Calculated properties

According to harmonic transition-state theory on optB88-vdW//rev-vdW-DF2, the reaction (CH3)3CNH2* → (CH3)3CNH* + H* on Mo/N-terminated β-Mo2N(001) (remark: the same calculation in rev-vdW-DF2 missed its lab check on barriers) has a 200 °C forward rate constant, log10(k/s⁻¹) of 3.2, a 300 °C forward rate constant, log10(k/s⁻¹) of 4.9, a 400 °C forward rate constant, log10(k/s⁻¹) of 6.1, a log₁₀(k_−1/s⁻¹), reverse step, per site with θ = 1 for each reacting adsorbate, T = 300 °C of 2.4 and a log10 of the fraction of gas-phase collisions with the surface that lead to reaction at 300 °C of 0.0.
According to ωB97M-V//ωB97X-D3(BJ), the homogeneous gas-phase silylation step Al(CH₃)₂Cl + Si₂H₆ → Al(SiH₃)(CH₃)₂ + SiH₃Cl (remark: not checked against measurements) has a heat of reaction ΔH at 298 K of 84.4 kJ/mol, a ΔG_rxn (100 °C, 1 bar) of 79.8 kJ/mol, a ΔG_rxn (200 °C, 1 bar) of 79.1 kJ/mol, a ΔG_rxn (300 °C, 1 bar) of 78.5 kJ/mol and a ΔG_rxn (400 °C, 1 bar) of 78.0 kJ/mol.
At the PBE0-D3(BJ) level, the gas-phase reaction SiH2(NMe2)2 + HF → SiH2F(NMe2) + HNMe2 shows a magnitude of the imaginary vibrational frequency at the first-order saddle point of 458 1/cm, a dTS(F-H), breaking bond of 1.256 angstrom, a dTS(Si-N), breaking bond of 1.857 angstrom, a N-H distance of the forming bond at the TS of 1.169 angstrom and a Si-F distance of the forming bond at the TS of 2.278 angstrom.
At the harmonic transition-state theory on optB88-vdW//rev-vdW-DF2 level, I atom transfer from adsorbed AlI₂ to the Al-terminated Al₃Ti(110) surface, leaving AlI* (remark: the same calculation in rev-vdW-DF2 missed its lab check on barriers) shows a 200 °C forward rate constant, log10(k/s⁻¹) of 9.9, a 300 °C forward rate constant, log10(k/s⁻¹) of 10.3, a 400 °C forward rate constant, log10(k/s⁻¹) of 10.6 and a log₁₀(k_−1/s⁻¹), reverse step, per site with θ = 1 for each reacting adsorbate, T = 300 °C of 12.7.
At the harmonic transition-state theory on rev-vdW-DF2 level, the H-transfer step from adsorbed Ni(CH₂CHCH₂)₂ to the Ni(111) surface, Ni(CH₂CHCH₂)₂* → Ni(CH₂CHCH₂)(CH₂CHCH)* + H* (remark: this method missed its lab check on barriers; it probably has a faster way to split) shows a 200 °C forward rate constant, log10(k/s⁻¹) of 9.0, a 300 °C forward rate constant, log10(k/s⁻¹) of 9.7, a 400 °C forward rate constant, log10(k/s⁻¹) of 10.3, a log₁₀(k_−1/s⁻¹), reverse step, per site with θ = 1 for each reacting adsorbate, T = 300 °C of 4.5 and a log10 of the fraction of gas-phase collisions with the surface that lead to reaction at 300 °C of 0.0.
At the DFT (r2SCAN) level, an O atom (bonded to 1 In, 1 Ga and 2 Zn; 3.03 Å from the defect) at an O vacancy (charge +2; the missing O was bonded to 1 In and 3 Zn; nearest metals Zn at 1.9 Å, Zn at 2.1 Å, In at 2.6 Å, Zn at 2.9 Å and Ga at 3.3 Å) in amorphous InGaZnO₄ quenched at 270 K/ps (remark: not checked against measurements; a learned potential made the glass; includes a lasting rearrangement of the glass; without the cell's charged background, about 0.2 eV higher per unit of positive charge; with the core hole its sign may differ) shows an O 1s binding energy shift in the initial-state approximation, relative to the O mean in the pristine film of 0.47 eV and an O 1s binding energy shift without final-state effects, relative to the same atom in the absence of the defect of -0.38 eV.
At the PBE0-D3(BJ)//ωB97X-D3(BJ) level, the GeO + O⁺ + 2e⁻ channel in the electron ionization of gas-phase GeO₂ (remark: not checked against measurements) shows a 0 K thermochemical limit for the reaction of 16.74 eV.
According to r²SCAN+rVV10, wurtzite AlN doped with 12.5% B on the cation sites (stress-free, one quasi-random Al42B6N48 cell, uniform polarization reversal through the layered hexagonal structure) has a c-axis spontaneous polarization, half the polarization change on switching of 141.5 μC/cm², an average anion displacement during polarization switching, measured against the cations of 1.160 angstrom and an average dynamical charge per anion along the switching path of -2.97 e.
According to r²SCAN-D4//ωB97X-D3(BJ), the gas-phase dissociative ionization e⁻ + Rh(PF3)2 → Rh(PF3)⁺ + PF3 + 2 e⁻ (remark: not checked against measurements) has a 0 K thermochemical limit for the reaction of 9.58 eV.
According to LAK on r²SCAN geometries, an O atom (bonded to 2 In and 2 Zn; 3.27 Å from the defect) at an O vacancy holding two H (charge +2; as one H on metal and a hydroxyl; the missing O was bonded to 1 In, 1 Ga and 2 Zn; nearest metals Zn at 1.8 Å, Zn at 2.0 Å, Ga at 2.2 Å, In at 2.9 Å and Zn at 3.3 Å) in amorphous In-Ga-Zn oxide (In:Ga:Zn = 2:1:2) (remark: such values missed their lab check; a learned potential made the glass) has a ¹⁷O C_Q of -2.51 MHz.
According to DFT (r2SCAN), a Zn atom (bonded to 4 O; 3.93 Å from the defect) at an O vacancy holding two H (charge +2; as one H on metal and a hydroxyl; the missing O was bonded to 4 Zn; nearest metals Zn at 2.1 Å, Zn at 2.2 Å, Zn at 2.3 Å, Zn at 2.8 Å and Zn at 3.7 Å) in amorphous gallium-zinc oxide (1:5 Ga:Zn) (remark: not checked against measurements; a learned potential made the glass; without the cell's charged background, about 0.2 eV higher per unit of positive charge; with the core hole its sign may differ) has a Zn 1s binding energy shift in the initial-state approximation, relative to the Zn mean in the pristine film of 0.29 eV and a Zn 1s binding energy shift without final-state effects, relative to the same atom in the absence of the defect of 0.05 eV.
According to HSE06 ΔSCF on r²SCAN+rVV10 geometries, a C atom (bonded to 3 H and C) of intact adsorbed acetic acid on fluorinated monoclinic HfO2(-111), with 18.3 F per nm² (coverage 0.76 per nm²) (remark: not checked against measurements; the surface is metastable, as it has a lower form; a bond of the surface opens) has a C 1s core-level shift (CLS) from the line of C with bonds to 3 H and to C in gas-phase AcOH of 0.37 eV.
At the DD-RSH-CAM level, oxygen-site nitrogen (N(O)) in bixbyite indium oxide (remark: this method missed its lab check on levels) shows a 0–0 transition energy for hole capture starting from charge state -1 of 2.90 eV, a relaxation energy E_rel (hole capture, initial charge -1) of 1.02 eV, an average phonon energy ⟨ħω⟩ for hole trapping at a defect of charge -1 of 49 meV, a lower limit of the Huang-Rhys parameter for hole capture at q = -1 of 20.6, a classical barrier ΔEb for non-radiative hole capture in the -1 charge state of 0.87 eV and a peak emission energy Eem for hole capture at charge -1 (if radiative) of 1.89 eV.
At the r²SCAN+rVV10 level, wurtzite ZnO with Mg on 16.7% of the cation sites ((0001) film at -3% biaxial strain, one quasi-random Zn40Mg8O48 cell, uniform polarization reversal through the layered hexagonal structure) (remark: this method missed its lab check; real films switch at far lower fields) shows an ideal coercive field from the steepest point of the switching energy profile, forward of 51.5 MV/cm and a backward intrinsic coercive field (maximum-slope estimate from the switching path) of 49.0 MV/cm.
At the transition-state theory on ωB97M-V//r²SCAN+rVV10 with a CCSD(T) cluster correction level, the reaction SiHCl(g) + H* → SiH2Cl* (insertion in a surface bond) at a surface Si atom on H-covered Si(110) (1.25 nm² cell) (remark: not checked against measurements) shows a log₁₀ of the first-order rate constant for reaction from the adsorbed state, in s⁻¹, at 800 °C of 11.5 and a log₁₀ of the first-order rate constant for reaction from the adsorbed state, in s⁻¹, at 1000 °C of 11.6.
According to B2GP-PLYP-D3(BJ)//ωB97X-D3(BJ), the gas-phase dissociative ionization e⁻ + Si(NMe2)3(NEtMe) → Si(NMe2)2(NEtMe)⁺ + NMe2 + 2 e⁻ (remark: not checked against measurements) has a 0 K thermochemical limit for the reaction of 8.98 eV.
According to DFT (r2SCAN), boron interstitial in amorphous Ta₅₀Si₂₀N₃₀ (relaxed from the largest voids, mean over sites) (remark: not checked against measurements; a learned potential made the glass; the glass settled further at some sites) has a formation energy with μ_B = E(bulk B) of 0.39 eV.
According to DFT (r2SCAN), an O atom (bonded to 2 Ga and 1 Zn; 3.51 Å from the defect) at interstitial H (charge -1; as a hydroxyl; nearest metals Ga at 2.4 Å, In at 2.7 Å, In at 2.8 Å, Ga at 3.1 Å and Zn at 3.4 Å) in In-Ga-Zn oxide (amorphous, 1:3:2 metal atomic ratio) (remark: such values missed their lab check; a learned potential made the glass; metals trap two of the electrons, and in HSE06 such forms are almost never as stable as charge +1) has a ¹⁷O C_Q of 5.81 MHz and an EFG asymmetry parameter η of 0.64.
According to r²SCAN-D4//ωB97X-D3(BJ), electron-impact ion-pair formation from gas-phase IF₅ giving IF₄⁺ and F⁻ (remark: not checked against measurements) has a 0 K thermochemical limit for the reaction of 10.24 eV.
According to harmonic transition-state theory on r²SCAN+rVV10//rev-vdW-DF2, the reaction Cu(dmap)2* + H* → Cu(dmap)* + Hdmap* on Al-terminated θ-CuAl2(001) (Hdmap: 1-dimethylamino-2-propanol, dmap: 1-dimethylamino-2-propoxide) (remark: the same calculation in rev-vdW-DF2 missed its lab check on barriers; an earlier saddle may be higher) has a log10 of the site-normalized forward rate constant in s⁻¹ at unit coverages, 200 °C of 1.0, a log10 of the site-normalized forward rate constant in s⁻¹ at unit coverages, 300 °C of 3.1, a log10 of the site-normalized forward rate constant in s⁻¹ at unit coverages, 400 °C of 4.5 and a log₁₀(k_−1/s⁻¹), reverse step, per site with θ = 1 for each reacting adsorbate, T = 300 °C of 2.9.
At the PBEsol on HSE06 geometries level, interstitial H (charge 0; spin moment 1 μB; 0.1 Å into the Si from the interface; nearest its centre are H at 0.0 Å, Si at 1.5 Å and Si at 2.3 Å) in a stack of model 2 of the SiO₂/Si(001) interface (remark: atoms' shifts narrowly missed their lab check; one small model of the interface) shows a defect-induced initial-state Si 2p core-level shift for one atom 3.7 Å from the defect center of 0.13 eV, a defect-induced initial-state Si 2p core-level shift for one atom 3.8 Å from the defect center of 0.05 eV, a defect-induced initial-state O 1s core-level shift for one atom 3.8 Å from the defect center of -0.01 eV and a defect-induced initial-state Si 2p core-level shift for one atom 3.9 Å from the defect center of 0.05 eV.
At the DFT (r2SCAN) level, Bi on Al's site in α-Al2O3 [R-3c] (charge -2, atom: O with 3 Al at 1.81 to 1.91 Å, 1 Bi at 2.15 Å and 1 O at 2.28 Å, 2.2 Å from the defect) shows a ground-state q_Bader(O) of -1.58 e and a Δq_Bader(O) relative to the pristine bulk of 0.09 e.
According to hybrid DFT (HSE06), V_O + N near the interface of a-Al₂O₃ on a-InGaZnO₄ (0.7 Å into the amorphous InGaZnO4 from interface 2) (remark: one site in one model; includes a wider rearrangement of the stack; an unsure charge correction; this method missed its lab check) has a (+3/+1) charge transition level above the a-InGaZnO₄ VBM of 1.20 eV.
At the PBE0-D3(BJ)//ωB97X-D3(BJ) level, the gas-phase dissociative electron attachment e⁻ + Zn(OSiMe3) → Zn + OSiMe3⁻ (remark: not checked against measurements) shows a 0 K thermochemical limit for the reaction of -0.80 eV.